We ran r2SCAN on the P_In-P_In complex in ZB InP (charge 0, C1 symmetry, local vibrational mode: the 12th highest of 15 found about its light atoms, shared by the defect's P and P, in a phonon gap) (remark: further local modes may be missing) and found that its tilt of the vibration direction away from a ⟨110⟩ axis for the defect P with the shorter separation from its nearest P is 15 deg.